We ran HISS + one-dimensional multiphonon theory with HSE06 coupling on a complex of an O vacancy defect and Ga incorporated on the Hf sublattice in ordered Hf0.5Zr0.5O2 (Pc) (on the O site with 2 Hf + 1 Zr neighbours at a mean 2.11 Å, net spin 1 μB at charge +2 and 0 μB at charge +1) (remark: the host also self-traps holes; such values missed their lab check badly, and real capture can be far faster) and found that its direct NMP hole capture cross section, 300 K, charge state +1 is 8.3e-17 cm².
We ran HISS + one-dimensional multiphonon theory with HSE06 coupling on interstitial Pt in ZB gallium monoarsenide (net spin 1 μB at charge +1 and 0 μB at charge 0) (remark: from an extrapolated curve; near or past the s-wave limit, so it only shows fast capture; such values missed their lab check badly, and real capture can be far faster) and found that its direct NMP hole capture cross section, 300 K, charge state 0 is 7.5e-14 cm².
When S on N's site next to Sn on Ga's site in wurtzite GaN (P63mc) (net spin 0 μB at charge +2 and 1 μB at charge +1, in a metastable form at charge +2) is calculated with DD-r2SCAN + one-dimensional multiphonon theory with HSE06 coupling (remark: the pair isn't bound at some charges; from an extrapolated curve; near or past the s-wave limit, so it only shows fast capture; such values missed their lab check badly, and real capture can be far faster), the direct non-radiative multiphonon capture cross-section for electrons at room temperature, defect initially in charge state +2 is 2.6e-12 cm².
When a complex of interstitial H and As incorporated on the Si sublattice in 4H-carborundum (P6_3mc) (on the quasi-cubic site of Si, net spin 1 μB at charge +1 and 0 μB at charge 0, in a metastable form at charge +1) is calculated with DD-r2SCAN + one-dimensional multiphonon theory with HSE06 coupling (remark: one charge is never the lowest (negative U); such values missed their lab check badly, and real capture can be far faster), the direct NMP hole capture cross section, 300 K, charge state 0 is 1.8e-16 cm².
We ran HSE06 + one-dimensional multiphonon theory on Se incorporated on the O sublattice in beta-gallium sesquioxide (on the O site with 3 Ga neighbours at a mean 1.91 Å, net spin 1 μB at charge +1 and 0 μB at charge 0) (remark: one charge is never the lowest (negative U); other routes probably dominate; depends on where the coupling is taken; such values missed their lab check badly, and real capture can be far faster) and found that its direct non-radiative multiphonon capture cross-section for electrons at room temperature, defect initially in charge state +1 is 1.4e-20 cm², its direct non-radiative multiphonon capture cross-section for electrons at 150 K, defect initially in charge state +1 is 1e-21 cm², its direct non-radiative multiphonon capture cross-section for electrons at 450 K, defect initially in charge state +1 is 1.4e-19 cm², its C_n (300 K, direct multiphonon capture, defect charge q = +1 before capture) is 3.1e-13 cm³/s and its activation energy of the electron capture cross-section near 300 K, charge state +1 is 0.14 eV.
We ran DD-r2SCAN + one-dimensional multiphonon theory with HSE06 coupling on Mn incorporated on the Ti sublattice in rutile titanium(IV) oxide (net spin 3 μB at charge 0 and 4 μB at charge -1) (remark: depends on the cell's size; from an extrapolated curve; such values missed their lab check badly, and real capture can be far faster) and found that its direct non-radiative multiphonon capture cross-section for electrons at room temperature, defect initially in charge state 0 is 3.1e-17 cm².
When a complex of an O vacancy defect and N incorporated on the O sublattice in monoclinic hafnium(IV) oxide (on the O site with 4 Hf neighbours at a mean 2.20 Å and the O site with 4 Hf neighbours at a mean 2.20 Å, net spin 0 μB at charge -1 and 1 μB at charge -2, in a metastable form at charge -2) is calculated with HSE06 + one-dimensional multiphonon theory (remark: the pair isn't bound at some charges; such values missed their lab check badly, and real capture can be far faster), the direct non-radiative multiphonon capture cross-section for electrons at room temperature, defect initially in charge state -1 is 1.1e-18 cm², the direct non-radiative multiphonon capture cross-section for electrons at 150 K, defect initially in charge state -1 is 1.9e-20 cm², the direct non-radiative multiphonon capture cross-section for electrons at 450 K, defect initially in charge state -1 is 6.9e-18 cm², the C_n (300 K, direct multiphonon capture, defect charge q = -1 before capture) is 9.9e-12 cm³/s and the activation energy of the electron capture cross-section near 300 K, charge state -1 is 0.13 eV.
We ran HSE06 + one-dimensional multiphonon theory on a complex of interstitial H and F incorporated on the O sublattice in zincite (zinc monoxide) (net spin 1 μB at charge +1 and 0 μB at charge 0) (remark: one charge is never the lowest (negative U); the pair isn't bound at some charges; one vibration describes it poorly; from an extrapolated curve; such values missed their lab check badly, and real capture can be far faster) and found that its direct NMP hole capture cross section, 300 K, charge state 0 is 7.8e-15 cm², its direct NMP hole capture cross section, 150 K, charge state 0 is 1.2e-14 cm², its direct NMP hole capture cross section, 450 K, charge state 0 is 5.8e-15 cm², its C_p (300 K, direct multiphonon capture, defect charge q = 0 before capture) is 7e-08 cm³/s and its activation energy of the hole capture cross section near 300 K for charge state 0 is -0.02 eV.